Simulation summary

fcc Ir(331) with a flat, clean surface (primitive surface cell) was studied in PBEsol + Boltzmann transport (remark: the same calculation in r2SCAN missed its lab check), where its diffuseness 1 - p of electron scattering (share of drift momentum lost, 0 if specular) equals 0.807, its added resistivity times thickness per surface of a thick film (averaged over current directions) equals 5.40 μΩ cm nm, its added resistivity times thickness per surface of a thick film (current along [1-10]) equals 3.31 μΩ cm nm, its added resistivity times thickness per surface of a thick film (current along [11-6]) equals 7.47 μΩ cm nm, its diffuseness 1 - p of electron scattering (share of drift momentum lost, 0 if specular) (before relaxation) equals 0.745 and its added resistivity times thickness per surface of a thick film (if it were fully diffuse) equals 6.68 μΩ cm nm.

fcc copper (111) surface with one adsorbed hydrogen atom per cell (surface unit cell of area 89 Å²) was studied in PBEsol + Boltzmann transport (remark: the same calculation in r2SCAN missed its lab check), where its diffuseness 1 - p of electron scattering (share of drift momentum lost, 0 if specular) equals 0.372, its added resistivity times thickness per surface of a thick film equals 4.29 μΩ cm nm, its diffuse-scattering cross-section per defect equals 15.1 Å² and its rise in resistivity times thickness over the clean surface's, scaled to one defect per nm² equals 1.75 μΩ cm nm.

Within LAK + Boltzmann transport, Ta* on hcp Ru(11$\bar{2}$0), one adsorbate per cell (surface unit cell of area 80 Å²) (remark: the same calculation in r2SCAN missed its lab check) is found to have a diffuseness 1 - p of electron scattering (share of drift momentum lost, 0 if specular) of 0.781, an added resistivity times thickness per surface of a thick film (averaged over current directions) of 6.00 μΩ cm nm, an added resistivity times thickness per surface of a thick film (current along [0001]) of 3.30 μΩ cm nm, an added resistivity times thickness per surface of a thick film (current along [1-100]) of 8.69 μΩ cm nm, a diffuse-scattering cross-section per defect of 10.8 Å² and a rise in resistivity times thickness over the clean surface's, scaled to one defect per nm² of 0.83 μΩ cm nm.